{"compound": "AlSiP", "space_group": "R3m", "method": "r²SCAN", "ratio of bulk modulus to shear modulus": 1.64, "vl [km/s]": 8.41, "shear sound velocity [km/s]": 4.88, "mean sound velocity vm [km/s]": 5.42, "Debye temp. [K]": 589, "κph,min [W/m-K]": 1.3}
{"compound": "Sc3Ag2Ga", "space_group": "P4/mmm", "method": "r²SCAN", "remark": "metallic, and in good metals electrons carry most of the heat", "ratio of bulk modulus to shear modulus": 2.31, "vl [km/s]": 4.83, "shear sound velocity [km/s]": 2.53, "mean sound velocity vm [km/s]": 2.83, "Debye temp. [K]": 313, "κph,min [W/m-K]": 0.76}
{"compound": "Sr2NiFeO6", "space_group": "Fm-3m", "method": "r2SCAN+U", "remark": "metallic, and in good metals electrons carry most of the heat", "ratio of bulk modulus to shear modulus": 1.62, "vl [km/s]": 6.83, "shear sound velocity [km/s]": 3.97, "mean sound velocity vm [km/s]": 4.41, "Debye temp. [K]": 586, "κph,min [W/m-K]": 1.6}
{"compound": "SrNiIn3", "space_group": "I4mm", "method": "r²SCAN", "remark": "metallic, and in good metals electrons carry most of the heat", "ratio of bulk modulus to shear modulus": 2.44, "vl [km/s]": 3.64, "shear sound velocity [km/s]": 1.88, "mean sound velocity vm [km/s]": 2.10, "Debye temp. [K]": 216, "κph,min [W/m-K]": 0.49}
{"compound": "Zn2Au4MgY", "space_group": "R-3m, rhombohedral", "method": "r²SCAN", "remark": "metallic, and in good metals electrons carry most of the heat", "ratio of bulk modulus to shear modulus": 3.34, "vl [km/s]": 3.41, "shear sound velocity [km/s]": 1.58, "mean sound velocity vm [km/s]": 1.78, "Debye temp. [K]": 201, "κph,min [W/m-K]": 0.53}
{"compound": "PbCoOsO6", "space_group": "P312", "method": "r2SCAN+U", "ratio of bulk modulus to shear modulus": 1.96, "vl [km/s]": 4.57, "shear sound velocity [km/s]": 2.52, "mean sound velocity vm [km/s]": 2.81, "Debye temp. [K]": 358, "κph,min [W/m-K]": 0.98}
{"compound": "Fe4ZrGe2", "space_group": "Pnnm, orthorhombic", "method": "r²SCAN", "remark": "metallic, and in good metals electrons carry most of the heat", "ratio of bulk modulus to shear modulus": 2.23, "vl [km/s]": 5.52, "shear sound velocity [km/s]": 2.92, "mean sound velocity vm [km/s]": 3.27, "Debye temp. [K]": 402, "κph,min [W/m-K]": 1.1}
{"compound": "Al4Cu2Ti3", "space_group": "C2/m, monoclinic", "method": "r²SCAN", "remark": "metallic, and in good metals electrons carry most of the heat", "ratio of bulk modulus to shear modulus": 1.44, "vl [km/s]": 7.31, "shear sound velocity [km/s]": 4.39, "mean sound velocity vm [km/s]": 4.86, "Debye temp. [K]": 587, "κph,min [W/m-K]": 1.5}